Os3IrAl5Si in P4mm / DFT (PBEsol) / incompressibility 224 GPa
CsThAu2Sb2 in P6_3/mmc / r2SCAN meta-GGA / incompressibility 45 GPa